First-principles data

We ran PBEsol on HSE06 geometries on C on N's site next to C on N's site in wurtzite AlN [P63mc] (charge +1, spin 1/2, about Cs symmetry, nucleus: Al with 2 N at 1.82 Å and 2 C at 1.87 to 1.97 Å, 1.87 Å from the atom with the most spin) (remark: this charge is never the stable one; the isotropic part lacks core polarization) and found that its isotropic ²⁷Al hyperfine coupling a is -12.1 MHz and its axial ²⁷Al hyperfine coupling b (A∥ = a + 2b) is -0.81 MHz.

We ran r²SCAN on HSE06 geometries on Y at the Al position next to an O monovacancy (Y_Al–V_O) in sapphire (aluminum(III) oxide) (charge +1, spin 1/2, about C1 symmetry, nucleus: Al with 5 O at 1.79 to 1.98 Å, 2.94 Å from the atom with the most spin) (remark: the isotropic part lacks core polarization) and found that its isotropic ²⁷Al hyperfine coupling a is 48.7 MHz and its axial ²⁷Al hyperfine coupling b (A∥ = a + 2b) is 8.07 MHz.